First-principles data

When a surface O atom (bonded to Si, and to Hf of the adsorbate; 0.3 Å below the adsorbate-free surface's top heavy atom) beside the adsorbed product of the step O-Hf(C5H5)(NMe2)2* + H → O-Hf(C5H5)(NMe2)* + HNMe2 (earlier: HfCp(NMe2)3 binds at O-H and loses NMe2 as HNMe2) on α-cristobalite SiO2(101) with 4.9 single silanols per nm² (coverage 0.61 per nm²) is calculated with r2SCAN ΔSCF on r2SCAN+rVV10 geometries (remark: its lab check passed, but had no case like this; the product may have lower forms), the O 1s XPS binding energy referred to the vacuum level of the surface before adsorption and calibrated to a single measured peak is 536.44 eV, the O 1s binding energy shift relative to the substrate peak is -1.53 eV, the initial-state contribution to the substrate-referenced oxygen 1s binding-energy shift is -0.86 eV and the final-state (screening) contribution to the O 1s binding energy shift from the substrate line is -0.67 eV.